Computed values

1. bare W(110), reaction HfI4 → HfI3* + I* at a full inhibitor layer of butylphosphonic acid (bound by BuPO3H2 → PC4H10O3* + ½ H2; 5.4 per nm²), less one molecule per cell,, 1.48 nm² cell: r2SCAN+rVV10 (remark: not checked against measurements; the inhibitors move aside, over an unknown barrier; the reference layer relaxed to a lower form) energy of the adsorbed products relative to the separated reactants 0.41 eV
2. the reaction NbF5* + SiI3* → NbF4* + SiFI3* on Si-terminated NbSi2(10-12): r2SCAN+rVV10//rev-vdW-DF2 (remark: this method puts whole depositions too far uphill) reaction energy for separately adsorbed reactants and products 0.22 eV
3. reaction Al(CH3CH(CH2)CH3)2(CH3)* → Al(CH3CH(CH2)CH3)(CH3)* + CH3CH(CH2)CH3* on Al-terminated γ-TiAl(110): r2SCAN+rVV10//rev-vdW-DF2 (remark: this method puts whole depositions too far uphill; the slab's lower magnetic state isn't used) reaction energy for separately adsorbed reactants and products -0.11 eV
4. the reaction CH3C* → CH2C* + H* on Cu(111): optB88-vdW//rev-vdW-DF2 (remark: not checked against measurements) reaction energy for separately adsorbed reactants and products 0.31 eV